Compound; Space group; Method; Compression modulus [GPa]
intermetallic La5Sn4; Pnma, #62; r2SCAN meta-GGA; 48
barium vanadium oxide Ba2V3O9; P21, #4; r²SCAN+U; 54
barium magnesium fluoride BaMg2F6; P4/mmm, #123; r2SCAN meta-GGA; 80
uranium hafnium tantalum carbide UHfTa2C4; R3m, #160; r2SCAN meta-GGA; 247
ThGeTe; I4/mmm, #139; r²SCAN+rVV10; 82
hafnium molybdenum germanide HfMoGe; Pnma, #62; r2SCAN meta-GGA; 188
gallium aluminum phosphide GaAlP2; P-4m2, #115; r²SCAN+rVV10; 91
praseodymium yttrium vanadium oxide PrY7V8O32; I-4, #82; r2SCAN meta-GGA; 153
platinum tin silicide PtSnSi; F-43m, #216; r2SCAN meta-GGA; 127
tantalum nickel germanide Ta4NiGe; P4/mcc, #124; r2SCAN meta-GGA; 222
HfV2O6; P42/mnm; r²SCAN+U; 243
bismuth indium oxide BiInO2; Pnma, #62; r²SCAN+rVV10; 129
Ag8Hg3Ge4RuTe8S8; C2, #5; r²SCAN+rVV10; 46
ThFeIr2; P4/mmm; r2SCAN meta-GGA; 171
lithium copper phosphide LiCuP; C2/m, #12; r2SCAN meta-GGA; 68
YPdSi; Pmmn; r2SCAN meta-GGA; 118